Calculated properties

Q: What does r2SCAN meta-GGA give for hexagonal ScAgSn in P-62m?
A: The shear modulus is 42.0 GPa, the Young's modulus is 108 GPa, the Poisson's ratio σ is 0.29, the ρ is 7.05 g cm⁻³, the bulk modulus B is 87.0 GPa and the A_U is 0.17.

Task: estimate the r2SCAN meta-GGA result for monoclinic Ca2AgAl in P21/m.
Answer: shear modulus 13.9 GPa, Young's modulus 36.9 GPa, Poisson's ratio σ 0.33, ρ 3.20 g cm⁻³, bulk modulus B 35.9 GPa and A_U 1.2

Q: What does r²SCAN+rVV10 give for monoclinic potassium selenocyanate in P21/c?
A: The shear modulus is 6.1 GPa, the Young's modulus is 15.8 GPa, the Poisson's ratio σ is 0.31, the ρ is 2.57 g cm⁻³, the bulk modulus B is 12.9 GPa and the A_U is 4.8.
Measurements on it find a density of 2.347 g/cm³.

Q: What does r2SCAN meta-GGA give for monoclinic FeTh2Se5 in C2/c?
A: The shear modulus is 29.7 GPa, the Young's modulus is 78.6 GPa, the Poisson's ratio σ is 0.33, the ρ is 7.70 g cm⁻³, the bulk modulus B is 73.9 GPa and the A_U is 0.68.

Task: estimate the r2SCAN meta-GGA result for Sr3Cu2Ga4 in C2/m.
Answer: shear modulus 21.7 GPa, Young's modulus 56.4 GPa, Poisson's ratio σ 0.30, ρ 5.19 g cm⁻³, bulk modulus B 47.0 GPa and A_U 1.0

Task: estimate the r²SCAN+rVV10 result for orthorhombic Rb2AuAs in Cmcm.
Answer: shear modulus 9.4 GPa, Young's modulus 24.6 GPa, Poisson's ratio σ 0.32, ρ 5.78 g cm⁻³, bulk modulus B 21.5 GPa and A_U 2.3

Task: estimate the r2SCAN meta-GGA result for CaNbB4 in P6/mmm.
Answer: shear modulus 191 GPa, Young's modulus 430 GPa, Poisson's ratio σ 0.13, ρ 4.67 g cm⁻³, bulk modulus B 191 GPa and A_U 0.14

Task: estimate the r2SCAN meta-GGA result for monoclinic Mg2InAlF8 in C2/m.
Answer: shear modulus 27.1 GPa, Young's modulus 65.4 GPa, Poisson's ratio σ 0.21, ρ 3.48 g cm⁻³, bulk modulus B 30.3 GPa and A_U 1.5